crystal  symmetry  system  theory  remark  result
FeNi₅ intermetallic  Pmmm, orthorhombic  -  PBEsol  -  mean atomic volume 10.5 Å3/atom
zirconium selenide (ZrSe₂)  Pca2₁, orthorhombic  -  LAK  -  directionally averaged hole effective mass (harmonic mean) 0.347 m₀
calcium rhodium silicide (CaRhSi)  P4/nmm, tetragonal  -  MACE-MPA-0 (machine-learned potential)  -  lowest ω_opt(Γ) (< 0 if imaginary) 133.7 cm^-1
Ba2MnPt3Sn4  P-4m2  neutral Mn-on-Pt antisite (5-fold site), 30-atom cell  PBEsol  -  density of states N(E) averaged over approximately EF ± 0.4 eV 0.568 states/eV per atom; near-EF spin polarization -7.68 %; total magnetic moment per cell 14.18 μ_B; maximum spin magnetic moment on a single atom 3.644 μ_B
GaAl₃N₃P  Cm, monoclinic  Sn dopant on a Ga site (SnGa), 1 in every 4 substituted  PBEsol  -  density of states N(E) averaged over approximately EF ± 0.4 eV 0.081 states/eV per atom
cobalt silicide (Co₃Si)  I4/mcm, tetragonal  Zn dopant on a Si site (ZnSi), 1 in every 8 substituted  r²SCAN  doubtful  ΔE_sub 0.88 eV
YSc₂H₃I₆  Cm, monoclinic  -  rVV10  -  mean atomic volume 25.0 Å3/atom
TaW₃Se₆Te₂  P3m1, trigonal  As dopant on a Se site (AsSe) (site 6 of 6), 1 in every 18 substituted  r2SCAN+D3(BJ)  -  cell parameter a 3.394 angstrom; lattice constant c 26.41 angstrom; ⟨dNN⟩ (dopant site, 3-fold coordination) 2.536 angstrom; relative change in mean atomic volume -0.518 %
Nb₆FeSn intermetallic  Pm3̄, cubic  Ti dopant on a Nb site (TiNb), 1 in every 24 substituted  PBEsol  doubtful  ΔE_sub -0.35 eV
calcium lead iodide (Ca₂PbI₆)  P3̄1m, trigonal  neutral interstitial I (Iᵢ), supercell size: 27 atoms, reference: pure elements  LDA  doubtful: it includes the strain energy of another functional's geometry  E_form 0.62 eV
magnesium gallium sulfide (Mg₂Ga₂S₅)  P3̄m1, trigonal  neutral H interstitial (Hᵢ), supercell size: 36 atoms, reference: pure elements  r2SCAN+rVV10  doubtful: it includes the strain energy of another functional's geometry  E_form 1.94 eV
YbCu₂ intermetallic  P6₃/mmc, hexagonal  Mn dopant on a Cu site (MnCu) (site 1 of 2), 1 in every 24 substituted  r²SCAN  doubtful  total magnetic moment per cell 4.343 μ_B